Calculated properties

1. L12 LaPd3 (Pm-3m): LDA+SOC ΔEf -0.79 eV atom⁻¹
2. TaNbGe (P3m1): DFT (LDA) ΔEf 0.01 eV atom⁻¹
3. Na2LiRh3O6 (C2/m): DFT (LDA) (remark: doubtful: it includes the strain energy of another functional's geometry) ΔEf -1.42 eV atom⁻¹
4. Pt2GeSi (P4mm): DFT-r2SCAN ΔEf -0.47 eV atom⁻¹
5. TiTa2N3 (P-6m2): DFT-PBEsol ΔEf -1.43 eV atom⁻¹
6. CsO3Cl (R3m): MACE-MPA-0+D3(BJ) (machine-learned potential) ΔEf -1.04 eV atom⁻¹; vs lab value: formation enthalpy = -0.854 eV/atom (298.15 K)
7. Na7LiO4 (P-43m): DFT-PBE ΔEf -1.26 eV atom⁻¹
8. LaAl2Sb2 (P-3m1): DFT-PBE (remark: doubtful: it includes the strain energy of another functional's geometry) ΔEf -0.34 eV atom⁻¹
9. TiHfCAs (P4/mmm): DFT-PBEsol ΔEf -0.38 eV atom⁻¹
10. TlBiTeSe (C2/m): LAK (remark: doubtful: it includes the strain energy of another functional's geometry) ΔEf -0.32 eV atom⁻¹
11. CdSnS2 (P-6m2): DFT-PBEsol ΔEf -0.40 eV atom⁻¹
12. TiAlN2 (P4/mmm): PET-OMAD-S (machine-learned potential) ΔEf -1.52 eV atom⁻¹
13. LaAgAl2 (P4/nmm): DFT-PBEsol ΔEf -0.23 eV atom⁻¹
14. NbRuPtCu (P4mm): DFT (LDA) ΔEf -0.26 eV atom⁻¹
15. Ti2TaC3 (P-3m1): DFT-PBE (remark: doubtful: it includes the strain energy of another functional's geometry) ΔEf -0.88 eV atom⁻¹
16. TiWAlC (P-6m2): WC (remark: doubtful: it includes the strain energy of another functional's geometry) ΔEf -0.49 eV atom⁻¹